## tris(N,N'-diisopropylformamidinato)indium adsorbed on α-cristobalite SiO2(101) with 4.9 single silanols per nm², molecular adsorption, coverage 0.61 nm⁻²
r2SCAN+rVV10 results
net Bader charge on the adsorbate: 0.08 e
vacuum level shift on adsorption: -0.57 eV

## a single Rh adatom at a close-packed step of Mo(110)
DFT-PBEsol results
energy at the step's foot relative to the terrace: -0.353 eV

## IGZO [No. 10], Si at the Ga position neighboring a native O interstitial, cation-ordered cell, minimum-energy defect configuration for every charge state
DD-r2SCAN results
remark: not checked against measurements
lowest principal value of the elastic dipole (positive if it expands the crystal) (charge +1, Fermi level at the valence band top): -1.6 eV
middle principal value of the elastic dipole (positive if it expands the crystal) (charge +1, Fermi level at the valence band top): 2.8 eV
highest principal value of the elastic dipole (positive if it expands the crystal) (charge +1, Fermi level at the valence band top): 14.0 eV

## LaAl2Ge2 [P-3m1], r2SCAN structure
DFT (r2SCAN) results
ballistic conductance per area (across the (0001) plane): 0.177 ×10¹⁵ S/m²
ballistic conductance per area (across the (10-10) plane): 0.493 ×10¹⁵ S/m²
ballistic conductance per area (across the (11-20) plane): 0.496 ×10¹⁵ S/m²
ballistic conductance per area (across the (10-11) plane): 0.443 ×10¹⁵ S/m²

## aluminum antimonide [No. 216], slip by 1/6[11-2] on the (111) plane, glide set, free-electron concentration of 10×10²⁰ cm⁻³
DFT (r2SCAN) results
remark: not checked against measurements
unstable stacking fault energy (relaxed only along the normal): 1091 mJ/m²
fraction of the slip at the energy's maximum (relaxed only along the normal): 0.5
greatest restoring stress (relaxed only along the normal): 14.36 GPa
fault energy after the whole slip (relaxed only along the normal): 21.2 mJ/m²

## pristine (111) facet of Pt, ordered monolayer of the thiol C12H26S (R-SH → RS* + ½ H2, R = dodecyl)
BEEF-vdW on rev-vdW-DF2 geometries results
remark: not checked against measurements; a small difference, which magnifies errors
reaction energy per added molecule (on going from 3.75 to 4.28 per nm², negative if favourable): -1.4 eV
reaction energy per added molecule (on going from 4.28 to 5.00 per nm², negative if favourable): -0.1 eV

## In-Ga-O in the amorphous phase (In:Ga at. ratio 1:1), O atom (bonded to 2 In and 2 Ga; 3.86 Å from the defect) at interstitial H (charge +1; as a hydroxyl; nearest metals In at 2.6 Å, In at 2.7 Å, In at 2.7 Å, In at 3.0 Å and Ga at 3.0 Å)
DFT (r2SCAN) results
remark: such values missed their lab check; a learned potential made the glass; includes a lasting rearrangement of the glass
quadrupole coupling C_Q of ¹⁷O: -2.13 MHz
field-gradient asymmetry η: 0.30

## vapor-phase reaction of the acetylacetonate complex Rh(acac) with Si₂H₆ yielding Rh(SiH₃)₂(acac), acac: acetylacetonate
PW6B95-D3(BJ)//ωB97X-D3(BJ) results
remark: the same calculation in ωB97M-V missed its lab check on transition metals' reaction enthalpies; a ground state's spin is unsure; a species has a lower, rearranged form; the bond is only partly broken in the product
reaction enthalpy at 298 K: -229.1 kJ/mol

## the gas-phase reaction MoO2Br2 + Si(NH2)4 → MoO2(NHSi(NH2)3)Br + HBr, second reactant: a molecular model of an amino group; surface modeled: silicon nitride
ωB97M-V//ωB97X-D3(BJ) results
remark: not checked against measurements; the pair has a much lower bound form, so the molecule may stay on the site instead; the new group bends back onto the metal, which a surface may not allow
reaction enthalpy at 298 K: 3.8 kJ/mol
Gibbs energy of reaction at 100 °C and 1 bar: 13.7 kJ/mol
Gibbs energy of reaction at 200 °C and 1 bar: 16.9 kJ/mol
Gibbs energy of reaction at 300 °C and 1 bar: 20.1 kJ/mol
Gibbs energy of reaction at 400 °C and 1 bar: 23.3 kJ/mol

## amorphous-state AlOF, reaction Al(OCH3)2* + F* → Al vacancy + AlF(OCH3)2(g) at a top Al atom (originally bonded to 4 F and 2 O), surface: rebuilt, cell area: 1.39 nm²
HSE06-D3(BJ)//r2SCAN+rVV10 results
remark: not checked against measurements; one site of one small amorphous model
desorption energy of the etch product: 6.12 eV

## cleavage of the Si–O bond by the oxygen atom of NH₂OH in a Si(OH)₂F-OSiH₃ cluster representing SiO₂ in water, 3 additional explicit H₂O, etchant at 1 mol L⁻¹, associative reaction path
LC-ωPBE-D3(BJ)/SMD//B3LYP-D4 results
remark: this method missed its lab check
Gibbs energy of the product complex relative to the separated reactants (25 °C): 17.8 kJ/mol

## gaseous AlMe2I, name: iododimethylaluminium
ωB97M-V without VV10//ωB97X-D3(BJ) results
remark: not checked against measurements
mean static electronic polarizability: 13.0 Å³

## gas-phase reaction Ir(EtCp)(chd) → Ir(CH3)(chd) + cyclo[C(CH2)CHCHCHCH], chd: 1,3-cyclohexadiene
PBE0-D3(BJ) results
remark: the same calculation in ωB97M-V missed its lab check on main-group barriers; the saddle lies below the separated products
activation enthalpy at 298 K (one step): 324.1 kJ/mol
activation entropy at 298 K and 1 bar (one step): -14 J/(mol K)

## isolated Al⁰–Kr⁰ atom pair, pair energy minus the sum of the isolated-atom energies, lowest state found
scalar-relativistic PBE0 results
remark: not checked against measurements
interaction energy (0.2 Å apart): 8888.4 eV
interaction energy (0.25 Å apart): 5553.2 eV
interaction energy (0.3 Å apart): 3619.0 eV
interaction energy (0.35 Å apart): 2464.6 eV
interaction energy (0.4 Å apart): 1752.3 eV
interaction energy (0.45 Å apart): 1293.6 eV

## molybdenum disilicide [No. 139], Ta impurity, Δμ_i ≤ 0 and vacancy E_f ≥ 0 as the only bounds on the rich limits, no limits from other compounds
RPBE on r2SCAN geometries results
remark: not checked against measurements; may not be converged with the cell's size; this route is in doubt
equilibrium activation energy of diffusion as an interstitial, from its most stable site (Mo-rich): 8.21 eV
equilibrium activation energy of diffusion as an interstitial, from its most stable site (Si-rich): 9.59 eV

## a shorted capacitor of wurtzite Al0.67Sc0.33N (0001) between Ti-ended TiN(111) electrodes, 8 cation planes thick, ordered alloy with zigzag chains of the rarer cation, rock-salt TiN strained to fit the film, abrupt single-domain model, with 1/3 N removed for each outermost cation at its top interface, at the top electrode
PBEsol with a finer k-mesh on r2SCAN+rVV10 geometries results
remark: the same calculation in r2SCAN+rVV10 missed its lab check; the electrode is strained by up to 5.6%; a band edge may be pinned at the Fermi level; includes any change in the interface's bonding
change in the electron barrier on polarization switching (pointing away from the electrode minus toward it): -0.15 eV